Task: estimate the harmonic transition-state theory on rev-vdW-DF2 result for the reaction Zr(CH3O)(MeCp)2(CH2)* → Zr(CH3O)(MeCp)2* + CH2* on Si-terminated ZrSi2(021) (axes c < a < b) (remark: this method missed its lab check on barriers).
Answer: log10 of the forward rate constant in s⁻¹ (200 °C) 5.4, log10 of the forward rate constant in s⁻¹ (300 °C) 6.6, log10 of the forward rate constant in s⁻¹ (400 °C) 7.5 and log10 of the backward rate constant in s⁻¹ (300 °C, per site at unit coverages) 7.3

Task: estimate the harmonic transition-state theory on RPBE//rev-vdW-DF2 result for the dissociation of adsorbed SiH<sub>3</sub>CH<sub>3</sub> into adsorbed SiH<sub>2</sub>CH<sub>3</sub> and H on the Si-terminated C54-TiSi<sub>2</sub>(111) surface precovered with 10.3 CH<sub>3</sub>/nm² (1.36 nm² cell) (remark: the layer has a lower arrangement that the search missed; the barrier may be too high, as the path starts above the reactants' lowest state; the surface itself rearranges; counts from the reactant's rearranged layer; may include a further rebuilding of the surface).
Answer: log10 of the reaction probability per collision from the gas (300 °C, if the layer doesn't block it) -34.1

Task: estimate the r²SCAN+rVV10 result for (Mg, Mo) co-doped monoclinic HfO<sub>2</sub> (P21/c) with 6.25% Mg and 6.25% Mo on the cation sites (stress-free, one quasi-random Hf28Mg2Mo2O64 cell) (remark: not checked against measurements).
Answer: mean optical permittivity 4.81

Q: What does PBEsol ΔSCF on HSE06 geometries give for an O atom (bonded to 2 Hf at 1.96 to 1.99 Å with an angle of 128°; 4.0 Å from the defect's centre; 2.4 Å into the amorphous HfO2 from the interface) at an O vacancy (charge 0; 3.2 Å into the amorphous HfO2 from the interface) in a stack of HfO2 on Si(001) (remark: atoms' shifts narrowly missed their lab check; one small model of the interface)?
A: The core-level O 1s binding-energy shift (relative to the same atom without the defect) is 0.05 eV, the initial-state part of the O 1s shift (relative to the same atom without the defect) is 0.17 eV and the final-state (screening) part of the O 1s shift (relative to the same atom without the defect) is -0.12 eV.

Task: estimate the r²SCAN+rVV10 result for a 6-layer stack of BN in Ab Bc Ca Ab Ca Bc stacking (sites lettered from the bottom, anions in capitals).
Answer: lattice constant (fixed at the lone layer's) 2.498 Å, electrostatic potential step (vacuum above minus below) 125.1 mV and out-of-plane 2D polarization (positive upward) 1.108 pC/m

Task: estimate the rev-vdW-DF2 result for Si<sub>3</sub>H<sub>8</sub>* on Si-terminated Mo<sub>3</sub>Si(110) precovered by PF<sub>3</sub>* at 3.7 nm⁻² (1.35 nm² cell) (remark: this method missed its lab check on clean surfaces; the layer rearranges into a higher form than its reference, and a lower one may exist; it may split as it lands).
Answer: change in adsorption energy from the clean surface (positive if weaker) 0.75 eV

Q: What does HSE06 give for a Si atom (bonded to 3 O at 1.62 to 1.63 Å and 1 Si at 2.44 Å; 1.2 Å from the defect's centre; 5.6 Å into the amorphous SiO2 from the interface) at an O vacancy (charge 0; 4.8 Å into the amorphous SiO2 from the interface) in a stack of a-Al<sub>2</sub>O<sub>3</sub>/a-SiO<sub>2</sub> stack (remark: one small model of the interface)?
A: The intrinsic-atomic-orbital (IAO) charge of Si (ground state) is 1.44 e.

Q: What does PBEsol ΔSCF on HSE06 geometries give for a Si atom (bonded to 2 N at 1.81 to 1.84 Å and 2 Si at 2.25 to 2.31 Å; 1.1 Å from the defect's centre; 3.7 Å into the amorphous Si3N4 from the interface at the N face (000-1) of Al0.25Ga0.75N) at an N vacancy (charge 0; spin moment 1 μB; 3.7 Å into the amorphous Si3N4 from the interface at the N face (000-1) of Al0.25Ga0.75N) in a stack of Al<sub>0.25</sub>Ga<sub>0.75</sub>N/Si<sub>3</sub>N<sub>4</sub> heterostructure formed on the polar surfaces of Al<sub>0.25</sub>Ga<sub>0.75</sub>N (remark: atoms' shifts narrowly missed their lab check; one small model of the interface; the carrier is trapped on other atoms nearby; the frozen core made Si's shifts 12% too large in test molecules)?
A: The initial-state part of the Si 2p shift (relative to the same atom without the defect) is -1.01 eV and the final-state (screening) part of the Si 2p shift (relative to the same atom without the defect) is -0.34 eV.

Task: estimate the HSE06 result for a substitutional Tc impurity at the Al site (Tc<sub>Al</sub>) in wurtzite aluminium nitride (charge +1, spin 1/2, about Cs symmetry, nucleus: Al with 4 N at 1.86 to 1.95 Å, 2.93 Å from the atom with the most spin).
Answer: quadrupole coupling eQVzz/h of ²⁷Al 8.17 MHz, field-gradient asymmetry η 0.46, net spin on the atom (in its Voronoi cell) 0.010 electrons, net s spin on the atom (in its PAW sphere) 0.003 electrons, net p spin on the atom (in its PAW sphere) 0.004 electrons and net d spin on the atom (in its PAW sphere) 0.003 electrons

Q: What does ωB97X-D3(BJ) give for the first-order saddle point on the gas-phase ligand-exchange pathway from MoO<sub>2</sub>Cl<sub>2</sub> + SiF<sub>4</sub> to MoO<sub>2</sub>ClF + SiClF<sub>3</sub> (singlet path)?
A: The Mo-Cl distance (breaking bond) is 2.43 Å, the Mo-Cl Mayer bond order (breaking bond) is 0.65, the Si-F distance (breaking bond) is 1.74 Å, the Si-F Mayer bond order (breaking bond) is 0.74, the Mo-F distance (forming bond) is 2.19 Å and the Mo-F Mayer bond order (forming bond) is 0.25.

Task: estimate the HSE06-D3(BJ)//r²SCAN+rVV10 result for the etch step (*O)SiF3 + HF(g) + HF(g) → *OH + HF(g) + SiF4(g) (HF breaking the last Si-O back bond, with a second HF as the proton's relay; once the site has reacted with 2 HF) on α-quartz SiO<sub>2</sub>(10-10) with a vicinal silanol density of 7.6 nm⁻² (1.31 nm² cell) (remark: not checked against measurements).
Answer: co-adsorption energy of both molecules before reaction (negative if bound) -1.10 eV, reaction energy (from the separated reactants to the separated products) -0.20 eV, reaction energy (from the separated reactants to the adsorbed products, before desorption) -0.71 eV and desorption energy of both gaseous products 0.51 eV

Q: What does r²SCAN give for tetragonal (P42/nmc) HfO<sub>2</sub> doped with 12.5 at.% Ce (cation basis) (clamped to the polar phase's (001) plane at -2% biaxial strain, in its own lowest orientation, one quasi-random Hf28Ce4O64 cell) (remark: not checked against measurements; the tetragonal cell is distorted, and is tetragonal only on average; the cell is held, and may deform if free)?
A: The mean optical permittivity is 4.98.